With DFT-LDA, we obtain for a (111) MgO/BeO superlattice in the rock-salt structure (alternating 5 and 1 cation planes, zero stress) (remark: not checked against measurements) an energy ΔE relative to a phase-separated mixture of 0.833 MgO (B1) and 0.167 BeO (B4) of 148.2 meV per formula unit.
With r²SCAN, we obtain for a freestanding 0.75-nm-diameter nanowire oriented along the [111] direction of RhSi (P2_13, cubic) (28 atoms per unit cell, composition Rh14Si14) (remark: partly reconstructed from the ideal cut) a mean relative bond-length change Δd/d0 on relaxing the ideal bulk-truncated structure of -2.2 % and a max. NW cross-sectional width (nucleus to nucleus) of 7.1 angstrom.
With RPBE, we obtain for the (20-23) symmetric tilt boundary about the [1-210] axis in hexagonal close-packed Os (remark: not checked against measurements) a separation energy of 4.86 J/m^2.
With r²SCAN ΔSCF on HSE06 geometries, we obtain for an O atom (bonded to 2 Si at 1.62 to 1.63 Å with an angle of 128°; 5.8 Å into the amorphous SiO2 from the interface) in a stack of SiO2/Si3N4 stack (structure 2) (remark: atoms' shifts narrowly missed their lab check; one small model of the interface) an O 1s XPS peak shift towards higher binding energy from the average position inside the amorphous SiO2 of -0.14 eV.
With LAK, we obtain for interstitial H in a stack of monoclinic HfO2(001) between TaC(001) electrodes (3.8 Å inside the electrode from interface 2, 7.5×10¹³ per cm²) (remark: one site in one model; only its sign was checked against measurements) a change in electron barrier height, ΔΦB,n (positive = higher EWF) of 0.01 eV.
Calculations on the (21-34) twin grain boundary in WC-structure TaN with r²SCAN (remark: not checked against measurements; a lower structure may exist) yield a grain boundary energy of 3.209 J/m^2 and a GB excess volume per unit area of 0.61 angstrom.
Calculations on Ru(CH2C(CH)CH2)(CO)3(ads) → Ru(CO)3(ads) + CH2C(CH)CH2(ads) on Ru(0001) with RPBE//rev-vdW-DF2 (remark: a ligand is bound by another atom than usual; only an estimate, as no saddle converged) yield a reaction barrier measured from the adsorbed reactant of 0.17 eV.
Calculations on the aqueous species [Ru(NH3)(H2O)5]^4+ (triplet state, octahedral geometry) with B3LYP-D4/C-PCM with no outer waters yield a maximum harmonic vibrational wavenumber of 3734 cm⁻¹.